Computed values

Formula & Case & Functional & Remark & Reaction energy per H of filling the vacancy from H2 gas (negative if favourable) (charge 0 when empty and +1 when filled, Fermi level at the conduction band minimum) [eV] & Reaction energy per H of filling the vacancy from H2 gas (negative if favourable) (charge +2 when empty and +1 when filled, Fermi level at the conduction band minimum) [eV] \\
\hline
one hydrogen atom at an oxygen vacancy site in a-InGaZnO$_{4}$ (cooling rate of 270 K/ps) & mean over sites & DD-PBE0 & a learned potential made the glass; not checked against measurements & -0.02 & -1.03 \\